Calculated properties

## NiAu4Ag intermetallic [No. 123]
DFT-PBEsol results
B_0: 169 GPa

## TiNb3Al4 [Pm]
DFT-PBEsol results
B_0: 144 GPa

## ZrMoS4 [Cm]
rVV10 results
B_0: 50 GPa

## ordered ZnSe0.25Te0.75 [No. 25]
N12 results
B_0: 51 GPa

## RhCdIn intermetallic [No. 74]
DFT-PBEsol results
B_0: 109 GPa

## ZrPtSn intermetallic [No. 216]
DFT-PBEsol results
B_0: 149 GPa

## Y2Si2Se7 [No. 12]
SevenNet-l3i5 (machine-learned potential) results
B_0: 39 GPa

## WCu5 intermetallic [No. 155]
DFT-PBEsol results
B_0: 193 GPa

## NaLiTlSb (sodium lithium thallium antimonide) [No. 160]
PET-OMat-S (machine-learned potential) results
B_0: 15 GPa

## GeSSe [No. 14]
rVV10 results
B_0: 18 GPa

## Ga2Al2NSb3 [Cm]
PET-OMat-S (machine-learned potential) results
B_0: 57 GPa

## Ag2MnZrSe4 (silver manganese zirconium selenide) [No. 42]
hybrid DFT (HSE06) results
B_0: 47 GPa

## In7P3As4 [No. 160]
PET-OMAD-S (machine-learned potential) results
B_0: 58 GPa

## Be2PN3 [No. 36]
DFT (r2SCAN) results
B_0: 230 GPa

## KSrSb (potassium strontium antimonide) [No. 129]
DFT-PBEsol results
B_0: 16 GPa

## Sc2SnSi3O11 [No. 1]
HSE06+D3(BJ) results
B_0: 49 GPa

## Mg3CaO4 (magnesium calcium oxide) [No. 47]
PET-OMAD-S (machine-learned potential) results
B_0: 139 GPa

## Al4GeHfO10 [Amm2]
SevenNet-0+D3(BJ) (machine-learned potential) results
B_0: 187 GPa

## LaPdSn intermetallic [No. 187]
MACE-MPA-0 (machine-learned potential) results
B_0: 66 GPa

## WAu4 [R-3m]
PET-OMat-S (machine-learned potential) results
B_0: 156 GPa

## Y2Mn2CoNiGe4 [No. 21]
MACE-MPA-0 (machine-learned potential) results
B_0: 98 GPa

## YZn2Al3 intermetallic [No. 191]
PET-OMAD-S (machine-learned potential) results
B_0: 80 GPa

## Ag5In intermetallic [No. 187]
DFT-PBEsol results
B_0: 101 GPa

## TlCdPCl6 [No. 149]
DFT-PBEsol results
B_0: 20 GPa

## ZrMoS2Te2 [P-6m2]
rVV10 results
B_0: 43 GPa

## Cu2Si (copper silicide) [No. 71]
DFT (r2SCAN) results
B_0: 148 GPa

## Ca4AlAs [P4/mmm]
PET-OMat-S (machine-learned potential) results
B_0: 29 GPa

## Sr2SF2 [No. 164]
PET-MAD-S 1.6+D3(BJ) (machine-learned potential) results
B_0: 63 GPa

## YSc2Al6 intermetallic [No. 191]
MACE-MPA-0 (machine-learned potential) results
B_0: 76 GPa

## RePt8 intermetallic [No. 139]
PET-OMat-S (machine-learned potential) results
B_0: 249 GPa

## CsRbLi2Cl4 (cesium rubidium lithium chloride) [No. 38]
DFT-PBEsol results
B_0: 19 GPa

## BeHgZn2Te4 [I-4]
DFT-PBEsol results
B_0: 50 GPa